| Compound | Case | Theory | Remark | Result |
|---|---|---|---|---|
| In-Zn-O in the amorphous phase (In:Zn at. ratio 1:1) | H atom (neighbours Zn at 1.71 Å (which has 4 O), In at 2.09 Å (5 O); nearest O at 2.23 and 2.47 Å) with the most spin in its sphere at interstitial H (charge 0; as H on metal; nearest metals Zn at 1.7 Å, In at 2.1 Å, Zn at 2.4 Å, Zn at 2.9 Å and In at 3.0 Å) | r²SCAN | a learned potential made the glass; the structure isn't a minimum in HSE06; this form is never the stable one in HSE06 | s-channel spin population in the atom's projector augmented-wave sphere 0.191 electrons |
| amorphous indium gallium zinc oxide with an atomic ratio of In:Ga:Zn = 10:1:1 | In atom (neighbours O at 1.97, 2.09, 2.10, 2.23 and 2.33 Å; nearest metal In at 3.13 Å; 2.97 Å from the defect) at interstitial H (charge 0; as H on metal; nearest metals Zn at 1.8 Å, In at 2.4 Å, Ga at 2.7 Å, In at 3.0 Å and Ga at 3.1 Å) | HSE06 on r²SCAN geometries | a learned potential made the glass; this form is never the stable one in HSE06 | s-channel spin population in the atom's projector augmented-wave sphere -0.001 electrons; p component of the local spin magnetization in the PAW sphere -0.002 electrons; spin-up minus spin-down d occupation in the atom's PAW sphere 0.000 electrons |